monoclinic AuInSn (space group C2/m, No. 12) by PBEsol → Θ_D (elastic) 129.4 K
GaSi3C3N (space group Pm) by HSE06 → average distance between Si and its 4 nearest neighbours 1.865 angstrom
Al2CO (space group I-42d), neutral He interstitial, 32-atom cell by HSE06 → computed largest gap near E_F 2.883 eV, computed HOMO-LUMO energy gap ΔE_HL 2.883 eV
SrCa3Pt (space group Pm-3m) by MACE-MPA-0 (machine-learned potential) → G_H 14.36 GPa, isotropic Young's modulus in the Voigt–Reuss–Hill (VRH) scheme 36.80 GPa, second-order elastic constant C11 56.00 GPa, second-order elastic constant C12 14.16 GPa, second-order elastic constant C44 11.11 GPa, Poisson's ratio (Voigt–Reuss–Hill average) 0.282
VRh3 (space group Pm-3m), Ta substituting for V, 1 in 8 by HSE06 → near-Fermi-level density of states (DOS, window half-width ≈ 0.4 eV) 0.416 states/eV per atom
2Ha-tantalum diselenide by TASK → near-Fermi-level density of states (DOS, window half-width ≈ 0.4 eV) 0.595 states/eV per atom
monoclinic Hf2PtAu (space group P21/m, No. 11) by PBEsol → formation energy -0.8 eV atom⁻¹
hcp nickel (space group P63/mmc, No. 194), (11-20) facet, 4.9 Å film by PBEsol → spin polarization ratio near the Fermi energy -86.81 %, maximum atom-resolved spin moment 0.788 μB